formula; functional; shortest distance to an Pd atom at the transition state of the lowest-barrier hop [angstrom]; hTS of the easiest hop (zero at the clean surface's outermost atom) [angstrom]; q_Bader at the saddle point of the easiest hop [e]; Hirshfeld spin moment (absolute value) of the diffusing adatom at the top of the lowest hopping barrier [μB]
a single S adatom on Pd(100); PBEsol; 2.17; 1.62; -0.18; 0.00